DFT results

With GGA-PBEsol, we obtain for Zr3Ni4Sb4 (I-42m) a volume of 19.7 Å³/atom.
Calculations on IrCaF6 (R-3) with r2SCAN+rVV10 yield an enthalpy of formation of -2.65 eV per atom.
With AFQMC on cohesion (with the RPA's size correction), we obtain for chalcopyrite magnesium silicon arsenide an AFQMC atomization energy per atom of 3.46 eV per atom and a correlation fraction of the cohesive energy (E_coh^corr/E_coh) of 45.8 %.
Calculations on a (100) slab of Au7Pd3 (C2/m) with r²SCAN yield a specific surface energy of 1.26 J/m².
Calculations on a (011) slab of Tl2S3 (dithallium trisulfide) (Cmc2_1) with r2SCAN+rVV10 yield a specific surface energy of 0.32 J/m².
Calculations on LiSiB (F-43m) with a learned potential, harmonic, on a structure that the potential relaxed and DFT didn't yield a MLIP-predicted lowest ω_opt(Γ) (< 0 if imaginary) of 537 cm^-1, a highest Γ-point phonon frequency without LO-TO splitting (machine-learning potential) of 645 cm^-1, a MLIP-predicted frequency of the softest cell-doubling mode (negative for an unstable mode) of 280 cm^-1, a frequency of the most unstable phonon mode with a machine-learned interatomic potential (negative, or 0 if all modes are stable) of 0 cm^-1, a phonon ω_max (MLIP) of 713 cm^-1 and a first moment of the normalised phonon DOS from a machine-learned potential of 483 cm^-1.
With r2SCAN+rVV10, we obtain for a (110) slab of Ba2Sb2O7 (Imma) a specific surface energy of 1.05 J/m².
With r²SCAN, we obtain for Co3FeB4 (Pm) a K_0 of 295 GPa.
With r²SCAN, we obtain for AuLaO2 (P6_3/mmc) a magnetization M of 0.00 Bohr magnetons per atom.
Calculations on a (011) slab of IrCoCa2O6 (P2_1/c) with r²SCAN yield a specific surface energy of 1.17 J/m².
Calculations on MnMgTe2 (P-4m2) with HSE yield an enthalpy of formation of -0.89 eV per atom.
With r²SCAN, we obtain for ordered BeGeAs0.5P1.5 (C2) a magnetization M of 0.00 Bohr magnetons per atom.
Calculations on barium tetragermanate-type BaSi4O9 (P321) with r²SCAN yield a volume of 11.7 Å³/atom.
Calculations on ordered AlAs0.5P0.5 (P-4m2) with r²SCAN yield a rigidity modulus of 48 GPa and an E of 121 GPa.
With r²SCAN, we obtain for HgBa5 (C2/m) a K_0 of 10 GPa.
With r²SCAN, we obtain for interstitial Li in BiAl(BO3)2 (R-3) an interstitial lithium binding energy of -0.49 eV, a single-Li insertion potential of -0.49 V, a change in cell volume induced by one extra lithium atom of 13.6 Å^3 and a change in the cell's net magnetic moment due to a single lithium interstitial of 1 μB.